Computed values

Crystal	Space group	Functional	Result
monoclinic K2PaI2Br4	C2/m	HSE	calculated smallest direct gap 3.26 eV
BiBO3	R3m	HSE	calculated smallest direct gap 4.94 eV; calculated band gap in the presence of spin-orbit coupling 4.12 eV; calculated smallest direct gap including spin–orbit coupling (SOC) 4.57 eV
monoclinic potassium technetium bromide KTcBr3	C2/m	r2SCAN+rVV10	calculated smallest direct gap 1.16 eV
C18H4Cl4N4S4	P-1	HSE	calculated smallest direct gap 1.97 eV; calculated band gap in the presence of spin-orbit coupling 1.83 eV
rhombohedral TlRu(SO4)2	R-3	HSE	calculated smallest direct gap 2.73 eV
orthorhombic Rb2LiAsO4	Cmc21	HSE	calculated smallest direct gap 5.71 eV; calculated band gap in the presence of spin-orbit coupling 5.67 eV
tetragonal KNa(OH)2	I4/mcm	HSE	calculated smallest direct gap 5.48 eV; calculated band gap in the presence of spin-orbit coupling 5.41 eV
triclinic C10H10N4S	P-1	HSE	calculated smallest direct gap 3.21 eV; calculated band gap in the presence of spin-orbit coupling 3.09 eV
tetragonal copper palladium fluoride CuPd2F6	P42/mnm	HSE	calculated smallest direct gap 3.38 eV
tetragonal Na4SbO5	I4	r²SCAN	calculated smallest direct gap 0.31 eV; calculated band gap in the presence of spin-orbit coupling 0.30 eV
trigonal bismuth tin sulfide Bi4SnS7	P-3m1	HSE	calculated smallest direct gap 1.09 eV; calculated band gap in the presence of spin-orbit coupling 0.46 eV; calculated smallest direct gap including spin–orbit coupling (SOC) 0.52 eV
trigonal yttrium scandium telluride Y2Sc4Te9	P-3c1	HSE	calculated smallest direct gap 1.38 eV; calculated band gap in the presence of spin-orbit coupling 1.02 eV; calculated smallest direct gap including spin–orbit coupling (SOC) 1.10 eV
monoclinic potassium beryllium chromium oxide KBeCrO3	P21/m	HSE	calculated smallest direct gap 4.87 eV
triclinic CH8N4O4S	P-1	r2SCAN+rVV10	calculated smallest direct gap 5.88 eV
monoclinic Ag2Cr2SbS6	C2/m	HSE	calculated smallest direct gap 1.02 eV; calculated band gap in the presence of spin-orbit coupling 0.77 eV
Rb3Cd2MnCl9	P-3m1	HSE	calculated smallest direct gap 3.43 eV